Q: What does AM05 give for CoCu$_{6}$ in R$\bar{3}$m, rhombohedral?
A: The density of electronic states g(E) within roughly 0.4 eV on either side of the Fermi level is 0.512 states/eV per atom, the spin polarization P close to the Fermi level is -36.88 % and the max. atomic spin moment m$_{s}$ is 1.482 Bohr magnetons.

Q: What does r2SCAN meta-GGA give for Cu2HgSnTe4 in I-42m (remark: doubtful: the k-mesh, or the interpolation on it, may be too coarse)?
A: The unit-cell parameter a is 6.292 Å and the unit-cell parameter c is 12.29 Å.
When it is measured, a = 6.162 Å (tetragonal).

Q: What does DFT-LDA give for the (11-20) surface of Ir3Co4 in R-3m (3.9 Å film) (remark: doubtful: it includes the strain energy of another functional's geometry)?
A: The specific surface energy is 3.57 J m⁻².

Task: estimate the r2SCAN meta-GGA result for a (10$\bar{1}$0) thin film of HfNbCSn (≈8 Å thick, Sn → Ge substitution at the outermost Sn sites).
Answer: work function φ 3.91 eV

Q: What does r2SCAN+rVV10 give for the (001) surface of Ni3Cu4 in C2/m (15.6 Å film)?
A: The net magnetization is 0.22 μ_B/atom.

Task: estimate the DFT (PBEsol) result for La$_{2}$Pd$_{2}$Pt$_{4}$Ga in C2, monoclinic.
Answer: volume 18.6 Å^3/atom

Task: estimate the DFT-LDA result for an In atom occupying an Al lattice site in Nb$_{2}$Cr$_{3}$Al in R$\bar{3}$m, rhombohedral (on 1 of 4 sublattice sites) (remark: doubtful: it includes the strain energy of another functional's geometry).
Answer: substitution energy E$_{sub}$ 1.74 eV

Task: estimate the HSE06 hybrid DFT result for a neutral Zr monovacancy (site 2 of 2) in Zr$_{4}$AlC$_{2}$Sb in P$\bar{6}$m2, hexagonal (32-atom supercell, elemental reference states) (remark: doubtful: it includes the strain energy of another functional's geometry).
Answer: E$_{form}$ 5.97 eV